Ga replacing Si (GaSi) (8-fold site) in PdNiSi2 [P2_1/m] (dopant: Ga, 6.25%) was studied in PBE, where its density of states within about 0.4 eV of the Fermi level equals 0.305 states/eV per atom.
The (001) face of ullmannite-type PdSbS (6.3 Å slab) was studied in PBE, where its work function equals 4.78 eV.
ZrNbN2 [P-3m1] was studied in PBE, where its lattice constant a equals 3.081 Å and its lattice constant c equals 11.08 Å.
Within PBEsol, the (11-20) surface of B4N3P [P3m1] (4.0 Å film) is found to have a mean distance to the nearest neighbour of 1.537 Å, a distance between the film's outermost nuclei of 3.638 Å and a shortest distance between two atoms of 1.425 Å.